Simulation summary

We ran DFT (r2SCAN) on tetragonal YAg2Al2 (P4/nmm) and found that its ρλ along the worst axis is 14.0 ×10⁻¹⁶ Ω m².
When AgCrHfS4 (Cm) is calculated with DFT (r2SCAN), the bulk-to-shear modulus ratio is 2.66, the longitudinal sound velocity is 3.79 km/s, the transverse wave speed cT is 1.90 km/s, the mean sound speed is 2.13 km/s, the θD is 232 K and the theoretical minimum κL is 0.57 W/mK.